Simulation summary

We ran r2SCAN on an As dangling bond (backed by one As, one Ga and one In) with added Cl near the interface of Al2O3 on As-terminated In0.5Ga0.5As(001) (1.3 Å into the In0.5Ga0.5As from interface 2, the lower As-terminated (001) face of In0.5Ga0.5As against Al2O3) (remark: one site in one model; one charge is only metastable; a lower structure may be missing; the passivant doesn't stay bonded at the defect; the defect moves or rebonds away from this site; the same calculation in HSE06 missed its lab check) and found that its -1/-2 trap level above the In0.5Ga0.5As valence band edge is 0.28 eV.

We ran HSE06 on P on In's site near the interface of pseudomorphic In0.5Ga0.5As on InP(001) (3.8 Å into the InP from interface 1, at a site bonded to 4 P) (remark: one site in one model; one charge is only metastable; this method missed its lab check) and found that its +1/0 trap level above the In0.5Ga0.5As valence band edge is 0.54 eV, its (+1/0) charge transition level below the CBM of In0.5Ga0.5As is -0.02 eV, its +1/0 trap level above the InP valence band edge is 1.00 eV, its (+1/0) charge transition level below the CBM of InP is 0.32 eV, its 0/-1 trap level above the In0.5Ga0.5As valence band edge is 1.26 eV and its (0/-1) charge transition level below the CBM of In0.5Ga0.5As is -0.75 eV.